Simulation summary

HISS + transition-state theory with a kT/h prefactor gives a Ge dangling bond (backed by two Ge and one O) near the interface of GeO2 on Ge(001) (0.9 Å into the Ge from interface 1, total charge 0, reaction: Ge-H → bare Ge + H on a nearby anion) (remark: one path at one site in one model; not checked against measurements) a log10(k_forward [s⁻¹]), ZPE included, at 125 °C of 1.2 and a log10(k_forward [s⁻¹]), ZPE included, at 400 °C of 6.2. r2SCAN-D4//ωB97X-D3(BJ) predicts that the gas-phase dissociation MoCp2Me2 → MoCp2Me + CH3 (remark: not checked against measurements) has a ΔE_diss(0 K) of 1.69 eV. r2SCAN+rVV10 predicts that a C atom (bonded to 3 H and C; one of 3 alike) of gaseous tert-butylamine (tBuNH2) (isolated gas-phase molecule) has a C–H bond length of 1.09 Å and a C–C bond length of 1.53 Å. r2SCAN+rVV10 gives the reaction Zr-O + H2O → Zr-OH + H-O of one molecule with one Zr-O bond in ZrSiO4 glass (one scissile bond of 2.09 Å selected for a low-lying transition state, with 5 O around the target Zr and 3 Zr around the leaving O, whose other bonds are at 98° and 149° to it) (remark: a learned potential made the glass) a calculated zone-center band gap of the bare supercell before adding the molecule of 4.21 eV and a calculated supercell band gap at Γ with the unreacted molecule nearby of 4.23 eV. DFT-LDA gives Ca-doped tetragonal (P42/nmc) HfO2 with Ca on 6.25% of cation sites and compensating vacancies on 3.12% of O sites (on a (111) polar-phase template at +2% epitaxial strain, in its own energetically favored orientation, one Hf30Ca2O62 quasirandom configuration) (remark: not checked against measurements; the tetragonal cell is distorted, and is tetragonal only on average) a shortest lattice parameter of the pseudocubic cell of 5.044 Å, an intermediate-length cell edge in the pseudocubic setting of 5.096 Å and a longest pseudocubic axis of 5.104 Å. DD-r2SCAN gives W_Hf in m-hafnium(IV) oxide (ground-state structure at each charge state q) (remark: the supercell may bias an open shell's anisotropy; not checked against measurements) a rate of change of formation energy with (001) in-plane biaxial tensile strain at charge 0 of 38 meV/% and a ∂E_form/∂ε for [100] uniaxial loading with free lateral relaxation, tensile strain positive, charge 0 of 5 meV/%. HSE predicts that oxygen vacancy with incorporated hydrogen near the interface between amorphous HfO2 and the amorphous In2O3 beneath it (6.5 Å into the a-In2O3 from interface 1) (remark: one site in one model; shallow levels aren't counted; the passivant doesn't stay bonded at the defect; a nearby site is lower; a lower state of another sort isn't counted; its depth differs with its charge) has an only stable charge state within the gap of amorphous In2O3 of 3 e. transition-state theory on r2SCAN+rVV10 predicts that the reaction O-H* + Ru(EtCp)2 → O-Ru(EtCp)* + EtCpH (Ru(EtCp)2 = bis(ethylcyclopentadienyl)ruthenium) at a full inhibitor layer of butylphosphonic acid (bound by BuPO3H2 + OH* → PC4H10O3* + H2O; 1.4 per nm²), less one molecule per cell, on amorphous WO3 with 4.1 OH per nm² (a model of tungsten's native oxide) (1.46 nm² cell, gas at 10 Pa) (remark: not checked against measurements; from a constrained structure, not a true saddle; one patch of a glass that a learned potential made; the separated products may be too high; with estimated vibrations) has a log10(r_net / s⁻¹) per site at 150 °C, competing reactions neglected of -2.8, a log10(r_net / s⁻¹) per site at 250 °C, competing reactions neglected of -0.7 and a log10(r_net / s⁻¹) per site at 350 °C, competing reactions neglected of -0.2. r2SCAN+rVV10 predicts that the reaction Cl* → Cl(g) (desorption of a radical) at a surface Ga atom at the trench's edge on otherwise clean (001) surface of GaAs in the β2(2×4) structure (with a bare neighbouring As atom, 2.55 nm² surface cell) (remark: a carrier lies partly on the slab's underside) has a length of the Ga-Cl bond before it breaks of 2.20 Å. r2SCAN+rVV10 predicts that a 6-atom Ni cluster on α-cristobalite SiO2(101) with 4.9 single silanols per nm² (lowest heaped or upright form) (remark: may include a change of the surface itself) has a minimum Ni–Ni distance within the cluster of 2.26 Å, a distance to the nearest surface O atom of 2.01 Å, a net Bader charge of the cluster of 0.12 e, a Hirshfeld net spin population N↑ − N↓ of the cluster of 6.0 Bohr magnetons and a metal–support adhesion energy of the whole cluster, with the free cluster held in its adsorbed shape (positive if bound) of 2.15 eV. ωB97M-V//PBE0-D3(BJ) in PySCF predicts that the gas-phase reaction GeCl4(NH2Me) → GeCl4 + MeNH2 (remark: not checked against measurements) has a bond dissociation enthalpy at 298 K of 36.4 kJ/mol. HSE06-D3(BJ) on r2SCAN+rVV10 geometries gives a bilayer of MoSSe (Se-Mo-S from the bottom) on WSe2 in AbA AcA stacking (sites labeled bottom to top, uppercase for anions and lowercase for cations, strained to the same lattice parameter) (remark: not checked against measurements) an electrostatic potential jump from the vacuum below to the vacuum above of -779.5 mV.